Calculated properties

1. ThB2C (space group R-3m): r2SCAN unit-cell parameter a 6.700 angstrom, c 11.49 angstrom [measured: a = 6.7 Å]